DFT results

Ta2Ru2Ni3Si8 in R3m was studied in MACE-MPA-0 (machine-learned potential), where its lowest zone-centre optic mode frequency (negative when imaginary) equals 35.01 cm⁻¹.
Ba2LaCu2VO8 in P4/mmm was studied in MACE-MPA-0 (machine-learned potential), where its lowest zone-centre optic mode frequency (negative when imaginary) equals -338.0 cm⁻¹.
Within GFN1-xTB (tight binding), 4H-SiC in P63mc (at 10 GPa) is found to have a lowest zone-centre optic mode frequency (negative when imaginary) of 167.5 cm⁻¹.
Within GGA-PBE, PbAl2HfO6 in #123 is found to have a lowest zone-centre optic mode frequency (negative when imaginary) of -213.4 cm⁻¹.
Within rigid-ion Morse (force field), Ca2ZnO3 in #71 is found to have a lowest zone-centre optic mode frequency (negative when imaginary) of -146.5 cm⁻¹.
Within PBE+D3(BJ), SeS2 in C2 (+1% biaxial strain in the (010) plane) is found to have a lowest zone-centre optic mode frequency (negative when imaginary) of 83.70 cm⁻¹ and an orientationally averaged electronic relative permittivity ε_r,∞ of 9.053.
Within PBE+D3(BJ), Sb2Se2Te in R3m (+2% biaxial strain in the (0001) plane, other dimensions held) is found to have a lowest zone-centre optic mode frequency (negative when imaginary) of 47.64 cm⁻¹.
Within MACE-MPA-0 (machine-learned potential), HfTaNb2C4 in #12 is found to have a lowest zone-centre optic mode frequency (negative when imaginary) of 107.0 cm⁻¹.
Within PET-MAD-S 1.6 (machine-learned potential), lithium indium disulfide (LiInS2) in #156 is found to have a lowest zone-centre optic mode frequency (negative when imaginary) of 62.30 cm⁻¹.
wurtzite GaAs in P63mc (+2.4% uniaxial strain along [11-20]) was studied in GGA-PBE, where its lowest zone-centre optic mode frequency (negative when imaginary) equals 54.32 cm⁻¹.
Within Stillinger-Weber (force field), HgZnSSe in #156 is found to have a lowest zone-centre optic mode frequency (negative when imaginary) of 74.97 cm⁻¹.
In2Ga3N5 in #160 was studied in GFN1-xTB (tight binding), where its lowest zone-centre optic mode frequency (negative when imaginary) equals 48.47 cm⁻¹.
aluminum orthotantalate (AlTaO4) in #65 (shear strain of +5.4% between the [100] and [001] directions) was studied in GGA-PBE, where its lowest zone-centre optic mode frequency (negative when imaginary) equals 89.79 cm⁻¹.
HfTiS2Se2 in C2 was studied in GGA-PBEsol, where its lowest zone-centre optic mode frequency (negative when imaginary) equals 45.79 cm⁻¹, its orientationally averaged electronic relative permittivity ε_r,∞ equals 7.064 and its static refractive index n(0) averaged over directions equals 2.658.
BiPb2TaO6 in Pmm2 was studied in SevenNet-l3i5 (machine-learned potential), where its lowest zone-centre optic mode frequency (negative when imaginary) equals -132.8 cm⁻¹.
HgCd3S2Se2 in #156 was studied in Stillinger-Weber (force field), where its lowest zone-centre optic mode frequency (negative when imaginary) equals 46.40 cm⁻¹.
Mg10InPb in P-62m was studied in PET-OMat-S (machine-learned potential), where its lowest zone-centre optic mode frequency (negative when imaginary) equals 43.42 cm⁻¹.
Within SevenNet-0+D3(BJ) (machine-learned potential), RbLuSe2 in #166 (uniaxial strain ε = -1.5% along [0001]) is found to have a lowest zone-centre optic mode frequency (negative when imaginary) of 68.17 cm⁻¹.
Within GGA-PBE, sodium tetrahydroaluminate (NaAlH4) in #88 (-4.5% (001) biaxial strain, out-of-plane dimension fixed) is found to have a lowest zone-centre optic mode frequency (negative when imaginary) of 113.5 cm⁻¹, an orientationally averaged electronic relative permittivity ε_r,∞ of 3.397, a static refractive index n(0) averaged over directions of 1.843 and a birefringence (n_e − n_o) of 0.059.
Within MACE-MPA-0 (machine-learned potential), B4AlP4As in Imm2 is found to have a lowest zone-centre optic mode frequency (negative when imaginary) of 104.3 cm⁻¹.
Within r²SCAN, hexagonal Na3Sb in P63/mmc is found to have a lowest zone-centre optic mode frequency (negative when imaginary) of 47.46 cm⁻¹.
hcp elemental rhodium was studied in DFT-LDA, where its lowest zone-centre optic mode frequency (negative when imaginary) equals 162.4 cm⁻¹.
A two-dimensional structure of tin ditelluride (SnTe2) was studied in SevenNet-0 (machine-learned potential), where its lowest zone-centre optic mode frequency (negative when imaginary) equals 56.70 cm⁻¹.
Within GGA-PBEsol, TiPtGe in #216 (in the HfPtGe lattice) is found to have a lowest zone-centre optic mode frequency (negative when imaginary) of 164.4 cm⁻¹, an orientationally averaged electronic relative permittivity ε_r,∞ of 21.22, a static refractive index n(0) averaged over directions of 4.606 and a birefringence (n_e − n_o) of 0.000.